DFT results

Q: What does GGA-PBEsol give for Cd2ZnHgTe4 in Pmm2, orthorhombic?
A: The orientationally averaged effective hole mass (harmonic average) is 0.084 mₑ.

Q: What does r²SCAN-L give for K2AcBiS4 in P2/m (on the lattice of K2AcBiSe4) (remark: doubtful)?
A: The orientationally averaged effective hole mass (harmonic average) is 1.211 mₑ.